Simulation summary

With r2SCAN+D3(BJ), we obtain for the neutral S vacancy (V_S) (site 5 of 6) in Sn₂S₃Te [P3m1] (48-atom cell) a D(E) averaged from about 0.4 eV below to about 0.4 eV above EF of 0.202 states/eV per atom. Calculations on TiNbWAl [P4mm] with PET-OMat-S (machine-learned potential) yield a C44 of 80.45 GPa, a Poisson's ratio (Voigt–Reuss–Hill average) of 0.294, a longitudinal sound velocity vl (polycrystalline) of 5.431 km/s, a speed of sound (shear waves, polycrystal) of 2.931 km/s and an elastic Debye temperature θD of 381.1 K.